Simulation summary

* substitution of Si by Cl at the coincidence interface formed by the Si-terminated (111) surface of CoSi<sub>2</sub> and the N-terminated (0001) surface of WC-type TaN, lowest-energy site, one solute atom per 0.86 nm², 7:12 surface unit cell match, twist angle 10.9°, TaN strain -2.2% and -2.2%: r²SCAN (remark: an idealized interface, with no sites tried inside the TaN; a lower structure may exist; the clean interface may be only metastable) nearest Co neighbour distance from the Cl solute 2.20 Å, nearest Si neighbour distance from the Cl solute 2.69 Å, nearest N neighbour distance from the Cl solute 2.98 Å, Bader charge of the Cl solute -0.59 e, Voronoi atomic volume of segregated Cl 14.5 Å³
* Cl substituting for Co at the Σ11 (113)[1-10] symmetric tilt grain boundary in fluorite CoSi2, most stable site, one solute atom per 0.94 nm²: r²SCAN nearest Co neighbour distance from the Cl solute 2.26 Å, nearest Si neighbour distance from the Cl solute 2.32 Å, Bader charge of the Cl solute -0.82 e, Voronoi atomic volume of segregated Cl 15.0 Å³